Computed values

Formula & Symmetry & Theory & Result & expt. \\
\hline
Li6Gd2UN6 & P-31m & r²SCAN & density 6.50 g/cm³; energy above competing phases -34 meV/atom; cohesive energy 4.63 eV/atom & - \\
O₄₈RhSn₁₅WZr₇ & #1 & r²SCAN & density 6.53 g/cm³; cohesive energy 5.58 eV/atom & - \\
Mg₆N₁₆Ti₉ & #63 & r²SCAN & density 4.37 g/cm³; energy above competing phases 50 meV/atom; cohesive energy 5.71 eV/atom & - \\
CrO₆W & #2 & r2SCAN+U+rVV10 & density 5.93 g/cm³; energy above competing phases 157 meV/atom & - \\
In3GaAl4As8 & P-4 & r²SCAN & density 4.70 g/cm³; energy above competing phases 9 meV/atom; cohesive energy 3.46 eV/atom & - \\
ErOF & P21/c & r²SCAN & density 8.25 g/cm³; energy above competing phases -25 meV/atom & ErOF (phase not stated): density 8.65 g/cm³ \\
AlGa₂Zr & #119 & r²SCAN & density 6.20 g/cm³; cohesive energy 4.27 eV/atom; states at Fermi level 0.268 per eV per atom & - \\
Au₄N₂Ti₃ & #164 & r²SCAN & density 12.62 g/cm³; energy above competing phases 42 meV/atom; cohesive energy 5.14 eV/atom; states at Fermi level 0.50 per eV per atom & - \\
BaCuN & P42/mmc & r2SCAN+rVV10 & density 6.19 g/cm³; energy above competing phases 90 meV/atom; cohesive energy 4.15 eV/atom; states at Fermi level 0.16 per eV per atom & - \\
GaHfN₄Ta & #74 & r²SCAN & density 9.54 g/cm³; energy above competing phases 105 meV/atom; cohesive energy 6.37 eV/atom & - \\
HgS & I4132 & r2SCAN+rVV10 & density 7.02 g/cm³; energy above competing phases 148 meV/atom; cohesive energy 2.00 eV/atom & HgS (cinnabar, P3121): density 8.1 g/cm³; HgS (phase not stated): cohesive energy 398.3 kJ/mol (enthalpy of atomisation at 298 K) \\
CdCuNaSe₄Si & #82 & r2SCAN+rVV10 & density 4.65 g/cm³; energy above competing phases 22 meV/atom; cohesive energy 3.46 eV/atom & - \\
NiSi₃Y₂ & #20 & r²SCAN & density 4.83 g/cm³; energy above competing phases 19 meV/atom; cohesive energy 5.37 eV/atom; states at Fermi level 0.37 per eV per atom & - \\
CMo₆Te₈ & #148 & r²SCAN & density 7.01 g/cm³; cohesive energy 4.22 eV/atom & - \\
HfO₄Zr & #4 & r²SCAN & density 7.92 g/cm³; energy above competing phases 0 meV/atom; cohesive energy 7.67 eV/atom & - \\
O₄PbZr & #65 & r²SCAN & density 7.45 g/cm³; energy above competing phases 38 meV/atom; cohesive energy 5.63 eV/atom & - \\
CsHf₂LuO₆ & #25 & r²SCAN & density 6.32 g/cm³; energy above competing phases 101 meV/atom; cohesive energy 6.87 eV/atom & - \\
NaCaAlH2F4 & P321 & r2SCAN+rVV10 & density 2.50 g/cm³; energy above competing phases 32 meV/atom; cohesive energy 4.39 eV/atom & - \\
Li2Zr4O3 & R-3m & r²SCAN & density 5.85 g/cm³; energy above competing phases 97 meV/atom; cohesive energy 5.72 eV/atom; states at Fermi level 0.21 per eV per atom & - \\
N₇Ti₆ & #164 & r2SCAN+rVV10 & density 5.21 g/cm³; energy above competing phases 124 meV/atom; cohesive energy 6.64 eV/atom; states at Fermi level 0.37 per eV per atom & - \\
CdH₂O₄Pt & #12 & r2SCAN+rVV10 & density 7.31 g/cm³; energy above competing phases 9 meV/atom; cohesive energy 3.95 eV/atom & - \\
Al₂BaO₈Si₂ & #14 & r²SCAN & density 3.33 g/cm³; energy above competing phases -51 meV/atom; cohesive energy 6.45 eV/atom & density 3.34 g/cm³ (paracelsian, X-ray density) \\
CoSSb & #198 & r²SCAN & density 7.12 g/cm³; energy above competing phases 21 meV/atom; cohesive energy 3.76 eV/atom & density 7.08 g/cm³ (ullmannite type, 298 K, high-pressure modification, X-ray density) \\
B₁₂BeH₁₂ & #171 & r²SCAN & density 1.16 g/cm³; cohesive energy 4.43 eV/atom & - \\